We ran r²SCAN+rVV10 on the band of the bend of GeH bonded to three Ge (10 modes per cell) at the reacting site before the step Ge-H* + MoO2Cl2 → Ge-MoO2Cl* + HCl on fully H-covered Ge(111) surface (one terminal H per first-layer Ge) (cell area 1.2 nm²) and found that its intensity-weighted band center in the harmonic approximation is 569 1/cm and its ν̃_harm with H replaced by ²H is 406 1/cm.

We ran r²SCAN+rVV10//rev-vdW-DF2 on the reaction CH3C(O)CC(CH3)O* → CH3CCC(CH3)O* + O* on Al/Rh-terminated RhAl(110) precovered with 5.9 O per nm² (1.01 nm² cell) (remark: not checked against measurements; the surface itself rearranges) and found that its reaction energy for separately adsorbed reactants and products is -0.80 eV.

We ran RPBE//rev-vdW-DF2 on dissociation of one CH3CH(CH2)CH3 ligand from adsorbed Al(CH3CH(CH2)CH3)3, giving Al(CH3CH(CH2)CH3)2* and CH3CH(CH2)CH3*, on Al/Sc-terminated Al3Sc(111) at a Cl precoverage of 6.9 nm⁻² (surface cell area 2.03 nm²) (remark: the layer rearranges into a higher form than its reference, and a lower one may exist; any barrier to entering the layer is left out) and found that its apparent activation barrier, referenced to the gas-phase reactant is 1.75 eV.

We ran HSE06 hybrid DFT on Li_Ga-Mn_Ga in wurtzite GaN in P6_3mc, hexagonal (charge +1, spin 1/2, about Cs symmetry, nucleus: N with 3 Ga at 1.94 Å, 5.13 Å from the atom with the most spin) (remark: the ground state is unsure; may not be the lowest state of this charge; may be spin-contaminated) and found that its isotropic ¹⁴N hfcc is -28.5 MHz, its nitrogen-14 anisotropic hyperfine parameter (A∥ − a)/2 is -36.4 MHz, its ¹⁴N nuclear quadrupole coupling constant is 4.46 MHz, its η_EFG is 0.01, its N↑ − N↓ in the atom's Voronoi cell is -0.791 electrons and its s-projected spin magnetization within the atom's PAW sphere is -0.020 electrons.

We ran LAK ΔSCF on r²SCAN geometries on an O atom (of a hydroxyl; neighbours Zn at 2.01 Å (which has 4 O), Zn at 2.01 Å (4 O), Ga at 2.03 Å (5 O); H at 0.997 Å; 1.0 Å from the defect) at interstitial H (charge +1; as a hydroxyl; nearest metals Zn at 2.3 Å, Zn at 2.4 Å, Ga at 2.5 Å, Zn at 2.6 Å and Ga at 2.7 Å) in In-Ga-Zn oxide (amorphous, 1:3:6 metal atomic ratio) (remark: a learned potential made the glass; without the cell's charged background, about 0.2 eV higher per unit of positive charge) and found that its O 1s core-level shift (CLS) from the mean O binding energy in the pristine film is 1.11 eV.

We ran BEEF-vdW on rev-vdW-DF2 geometries on an ordered monolayer of the carboxylic acid C3H6O2 (R-COOH → RCOO* + ½ H2, R = ethyl) on pristine (111) facet of Au (coverage 4.58 molecules nm⁻², 1 per surface cell) (remark: this kind of calculation missed its lab check; such changes were mostly too negative; without the herringbone reconstruction) and found that its change in work function after coating (Δφ) is -0.63 eV.

We ran binary-encounter-Bethe (BEB) theory on G0W0 levels//ωB97X-D3(BJ) on gaseous TiF4(AsH3) (name: (arsine)tetrafluorotitanium) (remark: not checked against measurements) and found that its electron-impact total ionization cross section (TICS) at 12 eV is 0.0793 Å², its electron-impact total ionization cross section (TICS) at 15 eV is 0.541 Å², its electron-impact total ionization cross section (TICS) at 20 eV is 2.97 Å², its electron-impact total ionization cross section (TICS) at 30 eV is 6.99 Å², its electron-impact total ionization cross section (TICS) at 50 eV is 10.7 Å² and its electron-impact total ionization cross section (TICS) at 70 eV is 12.1 Å².

When La on Si's site (2.9 Å into the amorphous SiO2 from the electrode's outer plane; nearest its centre are La at 0.0 Å, O at 2.2 Å and O at 2.3 Å) in a stack of TiN(001)/a-SiO2/TiN(001) (+1.7 O/nm²) is calculated with PBEsol on r²SCAN geometries (remark: atoms' shifts narrowly missed their lab check; one small model of the interface; atoms move off their sites), the defect-induced O 1s BE shift in the initial-state approximation (one atom, 2.2 Å from the defect center) is -1.15 eV, the defect-induced O 1s BE shift in the initial-state approximation (one atom, 2.3 Å from the defect center) is -1.05 eV, the defect-induced O 1s BE shift in the initial-state approximation (one atom, 2.5 Å from the defect center) is 0.73 eV, the defect-induced N 1s BE shift in the initial-state approximation (one atom, 2.9 Å from the defect center) is 0.31 eV, the initial-state O 1s BE shift due to the defect for the atom with the lower of 2 distinct values 3.3 Å from its center is 0.52 eV and the initial-state ΔBE(O 1s) due to the defect (single atom, higher ΔBE of 2 site types 3.3 Å from defect center) is 0.59 eV.

We ran DD-r²SCAN on interstitial Ni in monoclinic HfO2 in P21/c (net spin 0 μB at charge 0 and 1 μB at charge -1) (remark: a lower electronic state was found; one charge is never the lowest (negative U); the host also self-traps holes; such values missed their lab check) and found that its luminescence band width at 0 K for capture of a hole by the defect with charge -1 is 0.56 eV.

When V on Mo's site in Mo3Si in Pm-3n is calculated with r2SCAN meta-GGA, the net Bader charge of vanadium is 0.87 e, the V magnetic moment is 0 μ_B, the V_rel is -2.5 Å³, the shortest V-Mo interatomic distance is 2.39 Å and the shortest V-Si interatomic distance is 2.70 Å.

When aqueous Si-P hydrolysis of the model cluster Si(OH)3-PH2 (representing phosphorus-doped Si) (associative pathway in pure water, 3 extra explicit H2O) is calculated with DLPNO-CCSD(T)/CBS//B3LYP-D4 plus ωB97M-V/SMD solvation (remark: this method missed its lab check; the change with temperature is unreliable), the log10 of the per-bond transition state theory rate in s⁻¹ at 80 °C in pure H2O is -2.7 and the log10 of the per-bond transition state theory rate in s⁻¹ at 160 °C in pure H2O is -1.6.

When an In atom (bonded to 6 O; 3.79 Å from the defect) at an O vacancy holding one H (charge -1; as H on metal; the missing O was bonded to 3 Ga; nearest metals Ga at 1.8 Å, Ga at 1.8 Å, Ga at 2.0 Å, Ga at 3.3 Å and Ga at 3.6 Å) in amorphous indium-gallium oxide (1:5 In:Ga) is calculated with LAK on r²SCAN geometries (remark: such values missed their lab check, which had only other elements; a learned potential made the glass; metals trap two of the electrons, and in HSE06 such forms are almost never as stable as charge +1), the ¹¹⁵In nuclear quadrupole coupling constant (C_Q) is 179 MHz.

We ran HSE06 on r²SCAN geometries on an O atom (bonded to 4 Zn; 3.42 Å from the defect) at an O vacancy (charge +2; the missing O was bonded to 2 In and 2 Zn; nearest metals In at 2.2 Å, Zn at 2.2 Å, In at 2.3 Å, Zn at 2.8 Å and Zn at 3.4 Å) in amorphous indium-zinc oxide (1:2 In:Zn) (remark: such values missed their lab check; a learned potential made the glass) and found that its electric quadrupole coupling constant C_Q of the O-17 nucleus is -3.43 MHz.

When N on O's site near the interface of amorphous Al2O3 on amorphous InGaZnO4 (0.4 Å into the amorphous Al2O3 from interface 2, at a site bonded to 2 Al + 2 In) is calculated with TASK (remark: one site in one model; includes a wider rearrangement of the stack; not converged with the cell's size; an unsure charge correction; the same calculation in HSE06 missed its lab check), the effective electron correlation energy, U_eff, of the defect in charge state +4 is 0.34 eV and the effective electron correlation energy, U_eff, of the defect in charge state +3 is 0.19 eV.

We ran HSE06 on r²SCAN geometries on an O atom (bonded to 3 In at 2.06 to 2.15 Å) in amorphous indium-gallium oxide (1:2 In:Ga) (no defects, quench #5) (remark: such values missed their lab check; a learned potential made the glass) and found that its electric quadrupole coupling constant C_Q of the O-17 nucleus is 3.32 MHz.

We ran binary-encounter-Bethe (BEB) theory on G0W0 levels//ωB97X-D3(BJ) on gaseous MoCp (name: (cyclopentadienyl)molybdenum) (remark: not checked against measurements) and found that its electron-impact total ionization cross section (TICS) at 8 eV is 0.666 Å², its electron-impact total ionization cross section (TICS) at 10 eV is 2.16 Å², its electron-impact total ionization cross section (TICS) at 12 eV is 3.84 Å², its electron-impact total ionization cross section (TICS) at 15 eV is 6.49 Å², its electron-impact total ionization cross section (TICS) at 20 eV is 10.6 Å² and its electron-impact total ionization cross section (TICS) at 30 eV is 15.9 Å².

We ran HSE06 at r²SCAN's lattice on C_O-Sc_Hf in ordered Hf0.5Zr0.5O2 in Pc, monoclinic (polar orthorhombic phase, Hf and Zr in alternate (001) planes, charge +2, at a 3-fold site of O, C1 symmetry, local vibrational mode: the 2nd highest of 2, mainly a stretch of O-C) (remark: its lab check passed, but had no case like this) and found that its ω_harm is 972 1/cm.

We ran PBEsol on rescaled r²SCAN geometries on the point defect S_i in Ni3Si in Pm-3m, cubic (H2S and H2 partial pressures of 1 bar each, compound formation neglected) (remark: not checked against measurements; the small cell strains the interstitial, raising its energy) and found that its log10 of the sulfur solubility (atoms per host atom) at 100 °C is -57.1, its log10 of the sulfur solubility (atoms per host atom) at 400 °C is -32.7 and its log10 of the sulfur solubility (atoms per host atom) at 800 °C is -21.2.

We ran HSE06 on r²SCAN+rVV10 geometries on monoclinic (P21/c) ZrO2 with N on 3.12% of the anion sites and Cl on 3.12% of the anion sites (Zr32O60N2Cl2 cell at its equilibrium lattice parameters) (remark: not checked against measurements) and found that its computed VBM–CBM gap (counting any defect levels) is 4.90 eV.

We ran RPBE//rev-vdW-DF2 on the decomposition of surface-bound HCOOH to surface-bound CHOH and O on Mo(321) with 1.2 coadsorbed C6H6 per nm² (surface cell area 1.67 nm²) (remark: any barrier to entering the layer is left out) and found that its apparent activation barrier, referenced to the gas-phase reactant is -0.07 eV.

We ran r2SCAN meta-GGA on a Ga atom (neighbours O at 1.80, 1.81, 1.87 and 1.94 Å; nearest metal Zn at 3.11 Å; 3.86 Å from the defect) at an O vacancy holding one H (charge 0; as H on metal; the missing O was bonded to 2 Ga and 2 Zn; nearest metals Ga at 1.7 Å, Ga at 1.9 Å, Zn at 2.2 Å, Zn at 2.4 Å and Zn at 3.5 Å) in amorphous gallium-zinc oxide (1:1 Ga:Zn) (remark: a learned potential made the glass; this form is never the stable one in HSE06) and found that its s-projected atomic spin population (PAW sphere) is 0.004 electrons, its p-projected spin density integrated over the atomic PAW sphere is 0.004 electrons and its d component of the site-projected spin magnetisation (PAW sphere) is 0.001 electrons.

We ran r²SCAN+rVV10 on an α-In2Se3-type monolayer of In2SeTe2 (Se-In-Te-In-Te from the bottom) (the polar form is the one with its fourfold metal below, in a form with sixfold metals and the middle anion centred (AbCaB), on the polar form's lattice) (remark: not checked against measurements; rough, as the gap is nearly or fully closed) and found that its total energy minus that of the polar structure is 94.35 meV per 5-atom cell.

When Ir on Al's site in InAl3P4 in P-43m (an ordered alloy) is calculated with HSE06 hybrid DFT, the photoluminescence linewidth at 300 K for recombination of a conduction-band electron with the defect in charge state +1 is 0.23 eV.

We ran r²SCAN with HSE06 band edges on the point defect W_Zn in ordered ZnSe0.25S0.75 in P-43m, cubic (atomically ordered alloy, growth limit most favourable to defect formation, tungsten and zinc chemical potentials of 0 and -0.61 eV, respectively, measured from the elements) (remark: not checked against measurements) and found that its formation energy in the +2 charge state with the Fermi level at the valence band maximum is 0.41 eV, its formation energy in the +1 charge state with the Fermi level at the valence band maximum is 1.96 eV, its formation energy in the 0 charge state with the Fermi level at the valence band maximum is 4.17 eV, its formation energy in the -1 charge state with the Fermi level at the valence band maximum is 6.88 eV, its formation energy in the -2 charge state with the Fermi level at the valence band maximum is 10.05 eV and its formation energy for E_F in the middle of the band gap is 3.45 eV.

We ran r2SCAN meta-GGA on an O atom (bonded to 1 Ga and 2 Zn; to 1 Ga and 3 Zn without the defect; 2.66 Å from the defect) at an O vacancy (charge +2; the missing O was bonded to 4 Zn; nearest metals Zn at 2.4 Å, Zn at 2.5 Å, Zn at 2.7 Å, Zn at 2.8 Å and Zn at 3.2 Å) in amorphous Ga-Zn oxide (Ga:Zn = 1:2) (remark: not checked against measurements; a learned potential made the glass; without the cell's charged background, about 0.2 eV higher per unit of positive charge; with the core hole its sign may differ) and found that its initial-state chemical shift of the O 1s binding energy from its mean in the defect-free film is 0.06 eV and its O 1s binding energy shift in the initial-state approximation, relative to the same atom without the defect is 0.02 eV.

We ran ωB97M-V//r²SCAN+rVV10 on the reaction AsH2C(CH3)3(g) → AsHC(CH3)3* + H* (dissociative adsorption; AsHC(CH3)3 goes to the Ga atom and H to the Sb atom) at two bonded surface atoms (bare Ga and bare Sb) on adsorbate-free GaSb(110) (1.58 nm² surface cell) (remark: not checked against measurements) and found that its adsorption energy prior to reaction, negative for binding is -1.04 eV and its reaction energy from separated reactants to product is -0.73 eV.

We ran BEEF-vdW + harmonic transition-state theory on rescaled rev-vdW-DF2 geometries and vibrations on inward diffusion of B at the Si/Ti-terminated C54-TiSi2(131) surface (Miller indices for a < b < c, boron at 1.4 atoms/nm², surface-to-subsurface, from the lowest-energy surface site to the lowest-energy site 0–2.15 Å deep) (remark: not checked against measurements; a lower minimum on the outer side makes the barrier from there higher; the saddle leads to a state with a displaced host atom) and found that its rate constant at 200 °C expressed as log₁₀(k/s⁻¹) is 8.3, its rate constant at 300 °C expressed as log₁₀(k/s⁻¹) is 9.1 and its rate constant at 400 °C expressed as log₁₀(k/s⁻¹) is 9.7.

When a surface O atom (bonded to Mo of the adsorbate; accepting an H bond from O; 2.0 Å above the adsorbate-free surface's top heavy atom) beside reacted MoF6 (turned into F6MoO (with O from the slab, on Zn)) on hydroxylated ZnO(10-10) surface of wurtzite with 3.0 terminal OH, 3.0 bridging OH and 3.0 H2O molecules per nm² (θ = 0.75 nm⁻²) is calculated with PBEsol ΔSCF on r²SCAN+rVV10 geometries (remark: its lab check passed, but had no case like this; other products may be lower; less sure, as electrons probably drifted into a level that the hole pulls down), the O 1s BE (vs. E_vac of the adsorbate-free surface, one-point calibration to experiment) is 536.15 eV and the binding energy offset of the oxygen 1s photoemission peak from the substrate's own peak is 1.11 eV.

When an O atom (in C2H3O2; bonded to C, and to La of the surface; accepting an H bond from O) of the adsorbed product of the step OH* + AcOH → OAc* + H2O on hydroxylated hexagonal La2O3(0001), with 10.0 OH per nm² (coverage 0.83 per nm²) is calculated with r²SCAN+rVV10 (remark: one of several forms of this termination; the surface is metastable, as it has a lower form; the product may have lower forms), the d_O-C is 1.25 Å, the adsorbate–surface O–La bond length is 2.76 Å, the H···A distance as acceptor A in O–H···A is 2.13 Å and the z coordinate relative to the highest non-hydrogen atom of the slab without adsorbate is 1.0 Å.

We ran DFT (PBEsol) on the band of the bend of CH bonded to two C and Co (mixed with the bend of CH bonded to two C; the 2nd highest in wavenumber of 3 such; 2 modes per cell) at the reacting site after the step aniline → NHPh* + H* (aniline dissociates at a bond to H) on bare Co(0001) (0.8 nm² cell) (remark: such values missed their lab check in r2SCAN+rVV10; the product may have lower forms) and found that its intensity-weighted band center in the harmonic approximation is 1059 1/cm.

We ran r2SCAN meta-GGA on N on O's site near the interface of amorphous Al2O3 on amorphous InGaZn4O7 (6.4 Å into the amorphous InGaZn4O7 from interface 1, at a site bonded to 1 Ga + 1 In + 2 Zn) (remark: one site in one model; a metastable level in HSE06; the glass itself may hold the carrier; the same calculation in HSE06 missed its lab check) and found that its thermodynamic charge-state transition energy (0/-1) measured from the valence band top of amorphous InGaZn4O7 is 0.26 eV.

When Ir(chd)* + O* → Ir(cyclo[CH2CHCHCHCHCH])* + OH* on Ir(100) (chd: 1,3-cyclohexadiene) is calculated with optB88-vdW//rev-vdW-DF2 (remark: this method puts whole depositions too far uphill), the reaction energy for separately adsorbed reactants and products is -0.38 eV.